Simulation summary

compound  case  functional  remark  elastic constant C44 [GPa]  elastic constant C55 [GPa]  elastic constant C66 [GPa]
polar orthorhombic (Pca21) Hf$_{0.5}$Zr$_{0.5}$O$_{2}$  Hf$_{16}$Zr$_{16}$O$_{64}$ SQS (one configuration), (111) film, in-plane strain +3% biaxial, single domain, long axis labelled 1, polarization axis labelled 3 with its sense taken from the fluorite parent  DFT (LDA)  not checked against measurements  80  64  107